DFT results

Within RPA@r²SCAN, the yttrium scandium phosphide YScP2 (space group P4/mmm) is found to have a ΔE_mix vs. Fm-3m ScP and Fm-3m YP of 51.59 meV atom⁻¹.